Computed values

Within HSE06, NiHf2S4 (space group Cm) is found to have a computed smallest direct band-gap energy Eg,dir of 0.85 eV.
Within r²SCAN+rVV10, ErOAt (space group P4/nmm) (temperature: 300) is found to have a vdW-corrected r2SCAN phonon thermal conductivity κph in the direction of best heat conduction at 300 K of 6.2 W/(m·K), an average lattice thermal conductivity κL at 300 K without isotope scattering (Boltzmann transport equation, r2SCAN) of 4.35 W/(m·K), a r2SCAN BTE 4ph share of heat-carrying phonon scattering at T = 300 K of 10 % and a phonon mean free path at 50% cumulative lattice thermal conductivity at 300 K (BTE, r2SCAN) of 10.7 nm.
InNbO₃ (space group Fd-3m, no. 227) was studied in HSE06, where its computed band gap equals 0.00 eV.
Ti₃ZnN (space group Cmcm, no. 63) was studied in r2SCAN, where its net spin moment equals 0.00 μB per atom.
Ge₂(SH)₂S₃ (space group Fdd2, no. 43) was studied in DD-r²SCANH with spin-orbit coupling, where its lowest direct band-to-band transition energy minus band gap in DD-r2SCANH equals 0.02 eV.
Within HSE06, LiSrMoN₃ (space group Pna2₁, no. 33) is found to have a computed band gap of 3.48 eV.
Within HSE06, BiMgO(BO3) (space group Pnma) is found to have a computed smallest direct band-gap energy Eg,dir of 4.54 eV and a computed band gap with SOC of 4.12 eV.
Within r2SCAN, Co₂NiBe₂B (space group Cmcm, no. 63) is found to have an enthalpy of formation of -0.29 eV atom⁻¹.
Within r²SCAN+rVV10, LaGaSb₂ (space group C222₁, no. 20) is found to have a mean atomic volume of 27.5 Å^3/atom.
Within PBEsol, quasi-harmonic to first order, LaIrSi₃ (space group I4mm, no. 107) is found to have a PBEsol coefficient of linear thermal expansion (CLTE) at 300 K, averaged over the three axes of 8.1 ×10⁻⁶ K⁻¹, an average αL (PBEsol, 300–1000 K) of 8.8 ×10⁻⁶ K⁻¹, a PBEsol Grüneisen parameter γ at 300 K of 1.51 and a PBEsol thermal pressure coefficient at 300 K of 3.19 MPa/K.
K₂Pb₂O₃ (space group R32, no. 155) was studied in HSE06, where its computed band gap equals 2.55 eV.
TiO(C₂O₄) (space group Imm2, no. 44) was studied in r²SCAN, of the electrons alone, where its n_max − n_min equals 0.565 and its refractive index n equals 1.811.
Within rev-vdW-DF2, TiSF (space group Pmmn, no. 59) is found to have a net spin moment of 0.00 μB per atom.
Within r2SCAN, RuIrSi₂ (space group P2₁, no. 4) is found to have an enthalpy of formation of -0.58 eV atom⁻¹.
Within r²SCAN+rVV10, hexagonal BaCl₂ (remark: without LO-TO splitting) is found to have a highest phonon wavenumber at q = 0 (without LO–TO splitting) of 227 cm-1.
ZnIn₂Se₂S₂ (space group C2, no. 5) was studied in HSE06, where its computed smallest direct band-gap energy Eg,dir equals 2.01 eV.